## α-cristobalite SiO2(101) with 4.9 × 10¹⁴ F atoms per cm², etch step (*O)SiF3 + CH3F(g) → *OCH3 + SiF4(g) (CH3F breaking the last Si-O back bond; once the site has reacted with 2 HF), surface area of 1.63 nm² per cell
r2SCAN+rVV10 results
zero-point correction to the activation barrier from the adsorbed state: -0.07 eV
zero-point energy correction to the transition-state energy, relative to the separated reactants: -0.02 eV
zero-point correction to the adsorption energy before reaction: 0.05 eV
zero-point vibrational energy correction to the overall reaction energy, separated reactants to separated products: 0.03 eV

## 4H-SiC, chlorine-vacancy pair (Cl_C–Vac_C), 4H polytype, charge state +2, S = 1/2, both on quasi-cubic C sites, approximately C1 symmetry
r2SCAN on HSE06 geometries results
net unpaired spin on all carbon atoms combined: 0.36 electrons
net unpaired spin on all chlorine atoms combined: 0.00 electrons
net unpaired spin on all silicon atoms combined: 0.65 electrons

## the gas-phase dissociative ionization e⁻ + RuCl2(CO)3 → RuCl2(CO)2 + CO⁺ + 2 e⁻
ωB97M-V//ωB97X-D3(BJ) results
remark: not checked against measurements
thermochemical threshold Eth(0 K): 15.45 eV

## GaN (P63mc), wurtzite structure, in tension along [10-10], other stresses relaxed
r²SCAN results
remark: not checked against measurements
critical engineering strain εc at peak tensile stress: 17.5 %

## nitrogen incorporated in place of oxygen in the amorphous In2O3 network, on a threefold-coordinated O site with In neighbors at 2.02, 2.10 and 2.16 Å in the pristine host
r²SCAN results
remark: a learned potential made the glass; not checked against measurements, and a related check on crystals missed; a single hole may be bound too weakly; one site in one model
donor level (+/0) below Ec: 0.44 eV
donor level (+/0) above Ev: 0.74 eV

## dissociative electron capture by gaseous GeH2F to give GeH2⁻ and atomic fluorine
r2SCAN-D4//ωB97X-D3(BJ) results
remark: not checked against measurements
thermochemical threshold Eth(0 K): 3.12 eV

## gas-phase dissociation IrCp(C2Me2)(CO) → IrCp(CO) + MeC≡CMe, C2Me2: 2-butyne
r2SCAN-D4//ωB97X-D3(BJ) results
remark: not checked against measurements; a ground state's spin is unsure
bond dissociation energy (BDE) at 0 K: 2.56 eV

## P-doped silica glass (PSG, atomic P/Si = 1/8, Si32P4O74 supercell), one H2O molecule, TS at one cell's bottleneck, 9 Si/2 P/11 O ring, center 1.54 Å from nearest undisplaced glass atom, min. contact H–O 1.61 Å
r2SCAN+rVV10 results
remark: the glass is a bond-switching model
total Bader charge of the molecule: -0.01 e
greatest distance between bonded atoms of the molecule: 0.980 angstrom
largest single-atom displacement of the glass network: 1.01 angstrom
deformation energy of the glass: 0.59 eV

## phosphorus impurity at the Σ5 (210)[001] symmetric tilt boundary in fcc iridium, occupying Ir lattice sites, 3.03 solutes per nm²
PBEsol + Landauer transport results
remark: the same calculation in r2SCAN missed its lab check on pure metals' clean boundaries; may not be converged
added area-specific resistance vs. the undoped boundary: 0.245 fΩ m²
area-normalized resistance: 0.693 fΩ m²
mean electron reflection probability: 58.8 %
ballistic Landauer conductance per unit area: 0.8487 ×10¹⁵ S/m²

## CC(C)O adsorbed on Mo(321)
optB88-vdW//rev-vdW-DF2 results
remark: the same calculation in rev-vdW-DF2 missed its lab check
reaction energy to form it from the gases CH4, H2O and H2: 2.85 eV

## amorphous HfO2 with 6.7 OH per nm², I atom (bonded to C, and to Hf of the surface) of intact adsorbed EtI, coverage 0.84 per nm²
HSE06 ΔSCF on r2SCAN+rVV10 geometries results
remark: not checked against measurements; one small patch, and a learned potential made the glass
core-level I 3d5/2 binding-energy shift (relative to I bonded to C in gaseous EtI): -0.95 eV

## B dopant in an interstitial position at the Σ5 [001](210) symmetric tilt grain boundary in NiAl of CsCl type, solute coverage of one atom per 0.73 nm²
r²SCAN results
remark: not checked against measurements; the host has moments that may be an artifact
Rice-Wang change in work of separation per solute atom, solute at its most stable site on either fracture surface (negative if embrittling): -0.18 eV
W_sep(segregated) − W_sep(clean), solute at the lowest-energy site on either fracture surface: -0.04 J m-2
E(solute at its most stable site on either fracture surface) − E(solute on an interstitial site in bulk NiAl): -3.45 eV

## OsOCl2⁻ + Cl dissociation channel of isolated OsOCl3⁻
ωB97M-V//ωB97X-D3(BJ) results
remark: not checked against measurements
dissociation energy D_0: 3.50 eV

## wurtzite ZnO (P6_3mc), nitrogen-nitrogen pair (N_O–N_O), charge -1, spin 1/2, about Cs symmetry, nucleus: Zn with 1 N at 1.96 Å and 3 O at 1.98 to 2.00 Å, 1.96 Å from the atom with the most spin
PBEsol on HSE06 geometries results
remark: the isotropic part lacks core polarization
isotropic part of the zinc-67 hyperfine coupling: 17.3 MHz
⁶⁷Zn anisotropic hyperfine constant b (A∥ = a + 2b): 5.06 MHz

## OH- and NH-terminated β-Si3N4(0001) (6.0 OH/nm², 6.0 NH/nm²), bis(2,4-dimethylpentadienyl)ruthenium adsorbed, A = 1.50 nm² per cell
transition-state theory on ωB97M-V//r2SCAN+rVV10 results
remark: not checked against measurements; the slab has a lower form
Arrhenius parameter Ea of molecular desorption at 250 °C: 0.87 eV
base-10 logarithm of the rate constant for desorption of the intact molecule in s⁻¹ at 150 °C: 7.4
base-10 logarithm of the rate constant for desorption of the intact molecule in s⁻¹ at 250 °C: 9.4
base-10 logarithm of the rate constant for desorption of the intact molecule in s⁻¹ at 350 °C: 10.7
base-10 logarithm of the rate constant for desorption of the intact molecule in s⁻¹ at 450 °C: 11.6

## molybdenum phosphide MoP2 (Cmc2_1)
RPBE//rev-vdW-DF2 results
remark: not checked against measurements
formation enthalpy at 298 K including harmonic vibrational contributions, with solid Mo and black phosphorus as reference states: -0.517 eV/atom